| compound | space group | system | theory | remark | result |
|---|---|---|---|---|---|
| WTe₂ | Pmn2₁, #31 | r2SCAN-relaxed structure, a < b < c | PBEsol + Boltzmann transport with a constant relaxation time | the same calculation in r2SCAN missed its lab check on Hall coefficients for a constant mean free path; without dispersion, so weakly bound layers or chains may lie too far apart; its Fermi surface is small, so slight doping could change this greatly; so anisotropic that a polycrystal's value can lie far from the mean | ordinary RH at 295 K (H ∥ a, low-field limit, negative if electron-like) -124 ×10⁻¹⁰ m³/C; 295 K ordinary Hall coeff. (low field, B along b, − for electrons, + for holes) -156 ×10⁻¹⁰ m³/C; ordinary Hall coefficient R0 in the low-field limit (T = 295 K, H ∥ c, negative for electrons) -158 ×10⁻¹⁰ m³/C; ordinary Hall effect (OHE) coefficient averaged over orientations at 295 K (weak field, negative for electrons) -146 ×10⁻¹⁰ m³/C |
| cubic BAs | - | N interstitial | HSE06 hybrid DFT | a lower state may be missing; this method missed its lab check on levels | emission linewidth at 300 K for hole capture by the -1 charge state 0.25 eV |
| an O vacancy with added F near the interface of amorphous Al2O3 on amorphous InGaZnO4 | - | 0.6 Å into the amorphous Al2O3 from interface 1 | r2SCAN meta-GGA | one site in one model; a lower structure may be missing; not checked against measurements | energy required to remove the F atom to a free atom, with the Fermi level at the VBM of amorphous InGaZnO₄ 3.19 eV; binding energy Eb referenced to an isolated F atom, positive for a bound state, for the Fermi level at the middle of the amorphous InGaZnO₄ band gap 3.94 eV; binding energy with respect to atomic F (positive = exothermic binding) at EF = EC of amorphous InGaZnO₄ 4.70 eV |
| the gas-phase oxidative addition Ni(PF3)3 + H2O → NiH(OH)(PF3)3 | - | - | ωB97X-D3(BJ) | a species has a lower, rearranged form | entropy of reaction at 298 K and 1 bar -141.0 J/(mol K); ZPE contribution to the enthalpy of reaction 1.4 kJ mol⁻¹ |
| gaseous PFCl2 | - | name: dichlorofluorophosphine | ωB97X-D3(BJ) | - | charge on the P atom from Hirshfeld population analysis (HPA) 0.29 e; charge on the F atom from Hirshfeld population analysis (HPA) -0.13 e; Hirshfeld charge on each Cl atom -0.08 e |
| the aqueous equilibrium [Cu(HO2)(H2O)4]⁺ + HO2⁻ ⇌ [Cu(HO2)2(H2O)3] + H2O | - | ligand, in any protonation state: peroxide | ωB97M-V/SMD//B3LYP-D4 with no outer waters | this method missed its lab check; the method's mean absolute error on like measurements is 8.1 log units | binding constant expressed as log10 K at 25 °C 11.5; standard free energy of reaction (ΔG°_r, 25 °C) -65.6 kJ mol⁻¹ |
| Si₂H₆ on Cl-precovered Mo(110) (5.3 Cl/nm²) | - | A = 1.12 nm² | optB88-vdW//rev-vdW-DF2 | the same calculation in rev-vdW-DF2 missed its lab check on clean surfaces; an adsorbate has partly split; it may split as it lands | adsorption energy E_ads (negative = bound) -2.37 eV |
| *CCH₂CHC → *CCHCHC + *H over Rh(211) | - | - | optB88-vdW//rev-vdW-DF2 | the same calculation in rev-vdW-DF2 missed its lab check | Ea from the adsorbed reactant 0.74 eV |
| wurtzite AlN | P6₃mc, #186 | Ge dopant on a N site, charge +2, spin 3/2, about C3v symmetry, nucleus: Al with 3 N at 1.84 Å and 1 Ge at 2.40 Å, 2.4 Å from the atom with the most spin, mean of 3 alike | DD-PBE0 on HSE06 geometries | the isotropic part lacks core polarization | isotropic hyperfine parameter a for ²⁷Al 14.6 MHz; axial part b of the aluminum-27 hyperfine interaction (A∥ = A_iso + 2b) 6.75 MHz |
| a-Si₃N₄ with 4.3 NH₂/nm² and 4.3 NH/nm² | - | Hf(NO3)4 adsorbed on a full inhibitor layer of acetic acid (bound by AcOH + NH2* → C2H3O2* + NH3; 4.3 per nm²), less one molecule per cell,, supercell area of 1.16 nm² | r²SCAN+rVV10 | not checked against measurements; one patch of a glass that a learned potential made; the slab has a lower form | energy change on adsorption of the intact molecule (negative if bound) -1.47 eV |
| polar Pca2₁ Hf₀.₅Zr₀.₅O₂ containing La on 6.25% of cation sites together with compensating O-site vacancies on 1.56% of O sites | - | film orientation (001), biaxial strain 0%, one Hf₁₅Zr₁₅La₂O₆₃ SQS, switching path: uniform, via tetragonal | HSE06 on r²SCAN+rVV10 geometries | not checked against measurements; the tetragonal structure is distorted | polarisation switching barrier 51.1 meV per formula unit |
| Si3Ge (P-4m2) with Sb on 2.08% of the Si sites (7.5×10²⁰ cm⁻³) | - | ordered alloy, periodic array of neutral dopants, site beside 2 Si and 2 Ge, at the undoped r2SCAN lattice, a competing form, moved to the site beside 4 Si, site symmetry -42m | r2SCAN meta-GGA | not checked against measurements | energy relative to the preferred form with site symmetry mm2 0.09 eV; mean Sb nearest-neighbour bond length 2.567 Å; Sb off-center displacement 0.00 Å |
| monoclinic HfO2 | P21/c | interstitial Co, net spin 1 μB at charge -2 and 0 μB at charge -3 | DD-r²SCAN | one charge is never the lowest (negative U); may be a broken-symmetry spin state; the host also self-traps holes; such values missed their lab check | vertical transition energy for radiative hole capture, initial charge state -3 5.13 eV |
| Ru(0001)-(2×2) with 0.25 ML of O in hcp sites | - | C atom (bonded to H, C and N; C-C 1.36 Å, C-N 1.37 Å) of intact adsorbed imidazole, surface concentration Γ = 0.99 nm⁻² | RPBE ΔSCF on r²SCAN+rVV10 geometries | its lab check passed, but had no case like this; the hole is probably overscreened in this small cell | EB(C 1s) (EF = 0, calibrated to one experimental line) 285.80 eV |
| gas-phase electron-impact dissociative ionization e + HfHCl₃ → HfHCl₂⁺ + Cl + 2e | - | - | CCSD(T)//ωB97X-D3(BJ) | not checked against measurements | Eth (thermochemical, 0 K) 12.97 eV |
| the gas-phase dissociative electron attachment e⁻ + Ru(CO)4(CNMe) → Ru(CO)4 + CNMe⁻ (as loosely held pieces) | - | CNMe: methyl isocyanide | PBE0-D3(BJ)//ωB97X-D3(BJ) | not checked against measurements | Eth (thermochemical, 0 K) 2.03 eV |
| gas-phase dissociation InMe(NHtBu)⁺ → InMe + NHtBu⁺ (rearranged) | - | - | ωB97M-V//ωB97X-D3(BJ) | not checked against measurements | ΔE_diss(0 K) 0.45 eV |
| amorphous InGaZnO₄ quenched at 270 K/ps | - | Zn atom (neighbours O at 1.94, 2.07 and 2.08 Å; nearest metal In at 2.82 Å; 1.66 Å from the defect) with the most spin in its sphere at an O vacancy holding one H (charge 0; as H on metal; the missing O was bonded to 1 In, 1 Ga and 1 Zn; nearest metals Zn at 1.7 Å, In at 2.1 Å, Ga at 2.5 Å, Zn at 3.2 Å and Zn at 3.5 Å) | r2SCAN meta-GGA | a learned potential made the glass; this form is never the stable one in HSE06 | l = 0 component of the spin population in the atom's PAW augmentation sphere 0.088 electrons; p component of the local spin magnetization in the PAW sphere 0.060 electrons; l = 2 spin population in the atom's PAW augmentation sphere 0.000 electrons |
| C54 TiSi₂ | - | P dopant on a Ti site | r2SCAN meta-GGA | not checked against measurements | minimum principal component of the elastic dipole tensor (positive = expansive) -4.9 eV; P2, elastic dipole tensor eigenvalue with P1 ≤ P2 ≤ P3 (positive for expansion) 6.7 eV; maximum eigenvalue of the elastic dipole tensor Pij (positive = expansive) 11.0 eV |
| 2H-WSe2 | P63/mmc | B on Se's site | DD-RSH-CAM | - | 300 K emission peak width (FWHM) for capture of a CBM electron by the 0 charge state 0.19 eV |
| Mo3Si | Pm-3n | randomly placed Si vacancies, 3.1 per 100 lattice sites, or 12% of the Si sites | DFT (PBEsol) | - | typical nearest-neighbour Si–Si separation 4.16 Å; typical interatomic distance from silicon to the closest molybdenum atom 2.69 Å; typical nearest-neighbour Mo–Mo separation 2.42 Å |
| a free-standing (001) film of 5 cation layers cut from α-PbO2-type (Pbcn) GeO2 | - | indexed on a 4.3 × 5.3 × 4.8 Å cell, bare | r²SCAN+rVV10 | not checked against measurements | average bond length in cation layer 1 from the surface (averaged over both surfaces) 1.828 Å; average bond length in cation layer 2 from the surface (averaged over both surfaces) 1.892 Å; average bond length in cation layer 3 from the surface (averaged over both surfaces) 1.887 Å |
| Cr–As pair (neutral atoms, isolated) | - | lowest-lying state found, unrestricted orbitals | scalar-relativistic Hartree-Fock | unlike r2SCAN's | excess of α over β electrons at an interatomic distance of 1 Å 5; excess of α over β electrons at an interatomic distance of 1.1 Å 5; excess of α over β electrons at an interatomic distance of 1.4 Å 5; excess of α over β electrons at an interatomic distance of 1.5 Å 5 |
| amorphous multicomponent oxide with In, Ga and Zn cations in a mole ratio of 2:2:1 | - | Ga atom (bonded to 5 O at 1.85 to 2.10 Å), sample 1, generated by quenching, no defect introduced | HSE06 on r²SCAN geometries | such values missed their lab check; a learned potential made the glass | ⁷¹Ga C_Q 12.6 MHz |
| gas-phase ion-pair formation e⁻ + ZrCp2Cl → ZrCp2⁺ + Cl⁻ + e⁻ | - | - | ωB97M-V//ωB97X-D3(BJ) | not checked against measurements | Eth (thermochemical, 0 K) 6.89 eV |
| bare TiN(100) slab | - | reaction Mo(PhEt)2 → Mo(PhEt)* + PhEt* (Mo(PhEt)2 = bis(ethylbenzene)molybdenum) at a full inhibitor layer of butanethiol (bound by BuSH → C4H9S* + ½ H2; 5.6 per nm²), supercell area of 1.78 nm² | r²SCAN+rVV10 | not checked against measurements; a structure isn't fully relaxed; from a constrained structure, not a true saddle; its electronic state is in doubt; the inhibitors move aside, over an unknown barrier; the reference layer relaxed to a lower form | activation barrier relative to the adsorbed state 10.03 eV |
| Nb4N3 | I4/mmm | Cu migration by the vacancy mechanism, on Nb's site, paired with a vacancy of Nb | r2SCAN meta-GGA | not checked against measurements; activation energies built on it missed their lab check | migration barrier within the (001) plane 3.66 eV; upper bound on the migration barrier for three-dimensional diffusion 4.03 eV; E_saddle,max (solute hops) − E_min (solute–vacancy pair) 0.92 eV |
| α-cristobalite SiO2(101) with 4.9 single silanols per nm² | - | reaction O-WF5* + Si2H6 → O-WHF4* + SiH2(SiH3)F (ligand swap with a co-reactant; following O-H* + WF6 → O-WF5* + HF; the grafted W is bonded to one O of the surface), 1.63 nm² cell | transition-state theory on RPBE//r²SCAN+rVV10 | not checked against measurements | lg(r/s⁻¹) per free surface site, gas → TS, 1 Torr, 100 °C -21.3; lg(r/s⁻¹) per free surface site, gas → TS, 1 Torr, 200 °C -16.7; lg(r/s⁻¹) per free surface site, gas → TS, 1 Torr, 300 °C -13.6; lg(r/s⁻¹) per free surface site, gas → TS, 1 Torr, 400 °C -11.5 |
| P42/nmc tetragonal Hf₀.₅Zr₀.₅O₂, Er on 18.8% of cation sites, compensating O vacancies on 4.69% of O sites | - | unstressed, disorder represented by a single Hf₁₃Zr₁₃Er₆O₆₁ quasirandom cell | r²SCAN+rVV10 | the tetragonal cell is distorted, and is tetragonal only on average; nearer to cubic than to tetragonal | volume per cation site 33.69 Å³ |
| cubic diamond (C) | - | substitutional Cr | HSE06 hybrid DFT | this charge state isn't settled | minimum Cr–C interatomic distance in charge state 0 1.77 Å; off-center displacement of Cr (charge state 0) 0.03 Å; minimum Cr–C interatomic distance in charge state -1 1.77 Å; off-center displacement of Cr (charge state -1) 0.02 Å |
| gaseous triisobutylaluminium (Al(iBu)3) | - | C atom (bonded to 2 H, C and Al; one of 3 alike), isolated molecule | RPBE ΔSCF on r²SCAN+rVV10 geometries | its lab check passed, but lacked some of these elements | C 1s XPS binding energy on the vacuum scale with single-line experimental calibration 288.91 eV; shift in C 1s core ionisation energy relative to carbon attached to 4 H in CH₄ gas -1.93 eV |
| YAl₃N₄ | Cm, #8 | Hf dopant on an Y site, alloy with ordered site occupancies | HSE06 + a hydrogenic model with r²SCAN's band mass | spin-orbit coupling matters here, and is left out; less sure for a partly filled d or f shell; the host's gap may be too narrow; this method missed its lab check | ε(+/0) − Ev 3.70 eV; Ec − ε(+/0) 0.04 eV |